Computed values

| Formula | Symmetry | System | Method | Calculated E_gap [eV] | observed |
|---|---|---|---|---|---|
| Sr₃As₂ (tristrontium diarsenide) | Fdd2, orthorhombic | - | TASK | 2.33 | - |
| Mn₃Fe₂Co₂ | R3m, rhombohedral | -0.5% biaxial strain in the (0001) plane | HSE06 | 0.00 | - |
| ordered In₀.₅Al₀.₅P₀.₂₅As₀.₇₅ | Cmmm, orthorhombic | - | mBEEF | 0.00 | - |
| Ca₃Ag₂Ga | P4/mmm, tetragonal | +1% biaxial strain in the (100) plane | LDA | 0.00 | - |
| VWSi2C4 | P3m1 | on the lattice of NbWSi2C4 | r2SCAN-L | 0.00 | - |
| MgB₂S₄ | I4/m, tetragonal | - | B3LYP | 3.76 | - |
| ordered Mg₀.₇₅Zn₀.₂₅Se₀.₇₅Te₀.₂₅ | Pm, monoclinic | - | HISS | 3.26 | - |
| Ti₃SnC | Pm3̄m, cubic | on the lattice of Ti3AlC | LDA | 0.00 | - |
| CsAcS₂ | P6₃/mmc, hexagonal | - | HSEsol | 3.57 | - |
| β-SnS | Cmcm | +0.8% uniaxial strain along [010] | rev-vdW-DF2 | 0.27 | unstrained SnS (Pnma): band gap 1.1 eV |
| InSH | Pm, monoclinic | +2% uniaxial strain along [001], other dimensions held | LDA | 1.36 | - |
| In₄SiO₈ | C2/m, monoclinic | - | r²SCAN | 1.74 | - |